Computed values

## monoclinic ZrPtS$_{2}$Se$_{2}$ (Pm, #6), freestanding sheet, 1L nanosheet
r2SCAN meta-GGA results
remark: doubtful
electron affinity: 4.8 eV

## trigonal HfSSe (P-3m1, #164)
HSE03 results
computed band gap: 1.1 eV

## monoclinic InGaAlP$_{3}$ (Cm, #8), neutral P vacancy (next to 1 Al, 2 Ga and 1 In), +1.6% biaxial epitaxial strain on (100) (ordered-phase indexing), 36-atom simulation cell
r2SCAN meta-GGA results
remark: doubtful: the moment doesn't fit the electron count, so bands are partly filled on this k-mesh
net spin moment of the cell: 0.666 μB
largest spin moment on one atom: 0.088 μB

## WSSe, freestanding sheet
PBE0@PBE results
remark: doubtful
ionization energy: 6.4 eV

## triclinic AlIn$_{5}$PNAs$_{3}$Sb (P1, #1)
GGA-PBE results
energy of formation: -0.1 eV/atom

## TiBiFe2O6 (R3)
r2SCAN meta-GGA results
remark: not the ground state; doubtful
density of states within about 0.4 eV of the Fermi level: 0.349 states/eV per atom
spin polarisation near the Fermi level: -99.99 %

## tetragonal Ti$_{2}$HfCN$_{2}$ (110) surface (I4/mmm, #139), slab thickness = 4.4 Å
GGA-PBEsol results
remark: doubtful: it includes the strain energy of another functional's geometry
surface energy: 1.8 J/m2

## tetragonal zirconium germanate (I4$_{1}$/a, #88)
r2SCAN meta-GGA results
computed band gap: 4.5 eV

## rhombohedral ordered Cd$_{0.5}$Zn$_{0.5}$S (11-20) surface (R3m, #160), slab thickness = 6.0 Å
HSE06@PBE results
ionization energy: 6.7 eV

## monoclinic BaNCSCl (P2$_{1}$/m, #11)
GLLB-SC results
computed smallest direct gap: 6.439 eV

## monoclinic W$_{2}$MoGeSi$_{5}$ (Cm, #8), neutral Mo-on-W antisite defect (next to 3 Ge and 7 Si), supercell of 27 atoms
GGA-PBEsol results
density of states within about 0.4 eV of the Fermi level: 0.146 states/eV per atom

## trigonal Ga$_{2}$NP (11-20) surface (P3m1, #156), slab thickness = 3.5 Å
vdW-DF-C09 results
ionization energy: 5.4 eV

## tetragonal HfZr$_{2}$TiO$_{8}$ (I-4, #82)
r2SCANh results
computed widest gap near the Fermi level: 4.784 eV
computed gap between filled and empty levels: 4.784 eV

## orthorhombic Sr$_{2}$Ca$_{2}$SiGe (100) surface (Pmn2$_{1}$, #31), slab thickness = 4.9 Å
PET-OMAD-S+D3(BJ) (machine-learned potential) results
surface energy: 0.8 J/m2

## hexagonal Ba$_{2}$Mn$_{2}$Bi$_{2}$O (P6$_{3}$/mmc, #194), substitutional Ga on the Mn site, doped with 8.33% gallium
RPBE results
remark: not the ground state
density of states within about 0.4 eV of the Fermi level: 0.294 states/eV per atom
spin polarisation near the Fermi level: -38.05 %
net spin moment of the cell: 53.09 μB
largest spin moment on one atom: 4.519 μB

## rock-salt lithium bromide (001) surface (Fm-3m, #225), slab thickness = 16.2 Å
HSE06@PBE results
electron affinity: 1.3 eV